DFT results

low-density a-InGaZnO4 (ρ = 5.24 g/cm³), Ga atom (neighbours O at 1.86, 1.88 and 1.88 Å; H at 1.57 Å; nearest metal Zn at 2.96 Å; 1.57 Å from the defect) at an O vacancy holding one H (charge 0; as H on metal; the missing O was bonded to 2 Ga and 2 Zn; nearest metals Ga at 1.7 Å, Zn at 2.5 Å, Ga at 2.9 Å, In at 3.3 Å and Zn at 3.5 Å) by LAK on r2SCAN geometries (remark: a learned potential made the glass; this form is never the stable one in HSE06) → net s spin on the atom (in its PAW sphere) 0.004 electrons, net p spin on the atom (in its PAW sphere) 0.005 electrons, net d spin on the atom (in its PAW sphere) 0.001 electrons